Simulation summary

| compound | symmetry | functional | electron band mass [m_0] |
|---|---|---|---|
| Cs₂Rb₂Mg₄Sb₃As | I4mm | r²SCAN | 0.32 |